Calculated properties

Compound; Symmetry; Theory; Result
PuAc2K3S6; C2/m; r2SCAN+rVV10; "E above hull 9 meV/atom; crystal binding energy relative to isolated atoms 4.83 eV atom⁻¹; density 4.74 g cm⁻³; formation energy per atom including spin-orbit coupling -2.102 eV atom⁻¹"
SrYAg2; P4/mmm; DFT-r2SCAN; mean atomic volume 27 Å³ per atom
trigonal hafnium molybdate; P-31c; DFT-HSE06; calculated energy band gap 4.7 eV
Ni7TaAs2; I4/mmm; DFT-r2SCAN; "reflectivity at 450 nm 55 %; reflectivity at 550 nm 60 %; reflectivity at 633 nm 63 %; reflectivity at 650 nm 65 %"